TlHBr2 (I4/mcm), +1.5% shear strain between [110] and [001] | TASK | directionally averaged hole effective mass (harmonic mean) 0.735 m_e
SnPbCd2Br4I4 (P-1) | B3LYP | computed smallest direct gap 3.609 eV
TbRu2GeC (Cmcm) | PBEsol | net magnetization 1.21 Bohr magnetons per atom
Ga5Al3TeSe7 (P3m1) | HSE06+D3 | lattice parameter a 3.793 angstrom | unit-cell edge length c 33.30 angstrom | mass per unit volume 4.442 g/cm³ | mean nearest-neighbour (NN) spacing 2.468 angstrom | distance from selenium to the closest atom in its first coordination shell 2.454 angstrom | maximum distance from Se to its first-shell neighbors 2.468 angstrom